First-principles data

PBE run on Nb2RuIrO8 (space group Cmmm, no. 65) finished: density of states within about 0.4 eV of the Fermi energy = 0.477 states/eV per atom, spin polarization near the Fermi level = -24.38 %, maximum local spin moment = 0.619 Bohr magnetons
PBEsol run on SrSiP (space group R3) (remark: doubtful: the average over energy may be far from the value at the Fermi level itself, and can even change the other way) finished: density of states within about 0.4 eV of the Fermi energy = 0.408 states/eV per atom
PBE run on ordered YPd4Ga0.5Al0.5 (space group Cmmm, no. 65) finished: density of states within about 0.4 eV of the Fermi energy = 0.372 states/eV per atom
PBEsol run on PbSi5C5Sn (space group Pm, no. 6), using the GeSi5C5Sn cell parameters finished: density of states within about 0.4 eV of the Fermi energy = 0.166 states/eV per atom
PBEsol run on Sr4MoFe3O12 (space group P4/mmm, no. 123), ε_[100] = -3%, uniaxial finished: density of states within about 0.4 eV of the Fermi energy = 0.315 states/eV per atom, spin polarization near the Fermi level = -34.66 %, maximum local spin moment = 3.035 Bohr magnetons, tension-positive uniaxial stress = -6.050 GPa
GFN1-xTB (tight binding) run on Si5C7 (space group Cm, no. 8), +1% equibiaxial strain in (010), other strain components zero finished: density of states within about 0.4 eV of the Fermi energy = 0.123 states/eV per atom
PBE run on Zr2W3Ti3Si8 (space group Pmm2, no. 25), uniaxially strained by +1.5% along [001], zero transverse strain finished: density of states within about 0.4 eV of the Fermi energy = 0.586 states/eV per atom
PBE+SOC run on Sn3Si4C5Ge2 (space group Cm), at 4.5 GPa finished: density of states within about 0.4 eV of the Fermi energy = 0.160 states/eV per atom
WC run on MnPd (space group Pm-3m, no. 221) finished: density of states within about 0.4 eV of the Fermi energy = 0.570 states/eV per atom, maximum local spin moment = 3.891 Bohr magnetons; vs measured: MnPd (CuAuI type, P4/mmm): ordered moment = 4.4 μB (for Mn, 298 K, neutron diffraction)
LAK run on Hf2Si4C3Ge3 (space group P3m1, no. 156) finished: density of states within about 0.4 eV of the Fermi energy = 0.344 states/eV per atom
PBEsol run on Ta2HfNbCo6Al2 (space group P3m1) finished: density of states within about 0.4 eV of the Fermi energy = 1.196 states/eV per atom
rVV10 run on ordered MoSe0.75Te1.25 (space group Pm, no. 6) (remark: doubtful: the average over energy may be far from the value at the Fermi level itself, and can even change the other way) finished: density of states within about 0.4 eV of the Fermi energy = 0.367 states/eV per atom
r²SCAN run on ordered W0.5Mo0.5Al5 (space group P312, no. 149), pressurized to 8 GPa finished: density of states within about 0.4 eV of the Fermi energy = 0.166 states/eV per atom
r²SCAN run on TaC (space group P3m1) finished: density of states within about 0.4 eV of the Fermi energy = 0.415 states/eV per atom
PBE run on Ti6AlSiC4 (space group P-6m2), -3% uniaxial strain along [11-20], other dimensions held finished: density of states within about 0.4 eV of the Fermi energy = 0.323 states/eV per atom, ΔE vs. the undeformed cell = 13.36 meV per atom, tension-positive uniaxial stress = -11.64 GPa
r2SCAN+D3(BJ) run on W3PtS5Se3 (space group P3m1, no. 156) finished: density of states within about 0.4 eV of the Fermi energy = 0.217 states/eV per atom
PBEsol run on HfWTaC3 (space group P-3m1), at 15 GPa finished: density of states within about 0.4 eV of the Fermi energy = 0.313 states/eV per atom
PBEsol run on ordered HfTa0.5Nb0.5C2 (space group P2/m, no. 10) finished: density of states within about 0.4 eV of the Fermi energy = 0.293 states/eV per atom
LDA run on HfPt6Si6 (space group P6/mmm) (remark: doubtful) finished: density of states within about 0.4 eV of the Fermi energy = 0.467 states/eV per atom
PBE+D3(BJ) run on W2MoReS8 (space group P-6m2), +4.5% shear strain between [1-100] and [0001] finished: density of states within about 0.4 eV of the Fermi energy = 0.256 states/eV per atom, spin polarization near the Fermi level = 13.37 %, maximum local spin moment = 0.240 Bohr magnetons, ΔE vs. the undeformed cell = 2.311 meV per atom, shear stress = 0.866 GPa
PBEsol run on ordered Sn0.5Ge0.5Bi2Te4 (space group C2/m, no. 12) finished: density of states within about 0.4 eV of the Fermi energy = 0.448 states/eV per atom
PBE run on W2TiMoSe8 (space group Pmm2, no. 25), ε_biax = +2% in the (010) plane finished: density of states within about 0.4 eV of the Fermi energy = 0.301 states/eV per atom
SCAN run on Co2SiO4 (space group Fd-3m, no. 227), treated as non-magnetic finished: density of states within about 0.4 eV of the Fermi energy = 0.945 states/eV per atom
rSCAN run on TiCoSi (space group Pnma, no. 62), ε_[010] = +3%, uniaxial finished: density of states within about 0.4 eV of the Fermi energy = 0.777 states/eV per atom
r²SCAN run on LaGdCuO4 (space group I4mm, no. 107) finished: density of states within about 0.4 eV of the Fermi energy = 0.116 states/eV per atom, spin polarization near the Fermi level = 3.83 %, maximum local spin moment = 6.844 Bohr magnetons
WC run on C14 NbFe2, ε_biax = +2% in the (0001) plane finished: density of states within about 0.4 eV of the Fermi energy = 1.412 states/eV per atom, spin polarization near the Fermi level = -5.45 %, maximum local spin moment = 1.394 Bohr magnetons
rev-vdW-DF2 run on Ge3Bi2Te6 (space group R3m, no. 160), ε_biax = +0.5% in the (0001) plane finished: density of states within about 0.4 eV of the Fermi energy = 0.245 states/eV per atom
PBE run on ordered Hf1.5Zr0.5TaN3 (space group C2, no. 5) finished: density of states within about 0.4 eV of the Fermi energy = 0.342 states/eV per atom
GFN1-xTB (tight binding) run on Mo3ReS8 (space group Pmm2, no. 25), ε_[100] = -3%, uniaxial (remark: doubtful: it relaxed to a cell whose proportions differ from the given one's by over 8%) finished: density of states within about 0.4 eV of the Fermi energy = 0.241 states/eV per atom, ΔE vs. the undeformed cell = 5.775 meV per atom, tension-positive uniaxial stress = -3.395 GPa
PBEsol run on TiVO4 (space group P-421m), -3% biaxial strain in the (100) plane finished: density of states within about 0.4 eV of the Fermi energy = 0.389 states/eV per atom, spin polarization near the Fermi level = 76.29 %, maximum local spin moment = 0.884 Bohr magnetons, average in-plane stress (σ_xx + σ_yy)/2 (tensile > 0) = -8.842 GPa
r²SCAN run on TaRuS4 (space group P21/c, no. 14), pressurized to 5 GPa finished: density of states within about 0.4 eV of the Fermi energy = 0.420 states/eV per atom
PBE run on KRuO4 (space group I41/a), +4.5% biaxial strain in the (110) plane (remark: doubtful: the average over energy may be far from the value at the Fermi level itself, and can even change the other way) finished: density of states within about 0.4 eV of the Fermi energy = 0.543 states/eV per atom, spin polarization near the Fermi level = 55.94 %